formula, case, functional, partial charge on Au from IAO population analysis [e], intrinsic atomic orbital charge on the acetylacetonate ligand [e], intrinsic atomic orbital (IAO) charge of the hydroxo ligand [e], mean q_IAO per H₂O ligand [e], intrinsic atomic orbital (IAO) charge of the most positive hydrogen [e]
[Au(C₅H₇O₂)(OH)(H₂O)₂]⁺(aq), "square planar, singlet, ligand bound by 1 C; ligand, in any protonation state: acetylacetonate", ωB97M-V/SMD//B3LYP-D4 with no outer waters, 1.33, -0.14, -0.49, 0.15, 0.450